LAK run on ordered Ga₀.₅Al₀.₅N (P3m1), neutral aluminum-on-gallium antisite defect (Al_Ga), referenced to the elemental phases, 36 atoms per supercell, biaxial ε∥ = -2% in (0001) (remark: doubtful: it includes the strain energy of another functional's geometry) finished: formation enthalpy = -2.0 eV
GGA-PBEsol run on ScInN2, (11-20) film, about 7 Å thick, with Al for the outermost Sc finished: E_vac − E_CBM = 4.2 eV
GGA-PBE run on Pb₂TlCsF₆ (R3), neutral lead vacancy (V_Pb) (site 2 of 2), 30-atom cell, μi = μi(pure element) (remark: doubtful) finished: formation enthalpy = 3.8 eV
GGA-PBEsol run on MoZrP₂ (P6̄m2), (112̄0) surface plane, slab thickness = 6.6 Å finished: mean nearest-neighbour (NN) spacing = 2.429 Å, separation of the film's two opposite outermost atomic planes = 4.897 Å, shortest interatomic distance d_min = 2.357 Å